Simulation summary

At the level of a mean-field microkinetic model on r2SCAN+rVV10//rev-vdW-DF2 (worse than guessing on published processes), thermal atomic layer deposition of Co on Co(0001) from Co₂(CO)₈ and CH₃OH, with Co₂(CO)₈ dosed first (doses: 10 Pa for 2 s then 100 Pa for 10 s, with 5 s purges) (remark: this model missed its lab check; the model has no sink for the precursor's carbon, so any that stays limits growth; saturation is unsure, as dense layers rebuild the surface; unlimited, CVD-like growth from an endless supply of gas, with solid C favoured; not yet steady) shows a net growth per cycle (GPC) of Co at 200 °C of 27000 atoms/nm². According to a mean-field microkinetic model on rev-vdW-DF2 (worse than guessing on published processes), thermal ALD of CoSi2 on Co/Si-terminated CoSi2(110) from Co(EtCp)2, then SiCl4, then H2 (doses: 10 Pa for 2 s then 100 Pa for 10 s then 100 Pa for 10 s, with 5 s purges) (remark: this model missed its lab check; growth from the precursor alone may be false; the model has no sink for the precursor's carbon, so any that stays limits growth; some by-products' volatility is assumed; no growth of CoSi2; that may be false, as this functional puts deposition too far uphill) has a net growth per cycle (GPC) of Co at 100 °C of 0.00 atoms/nm² and a net growth per cycle (GPC) of Si at 100 °C of 0.00 atoms/nm².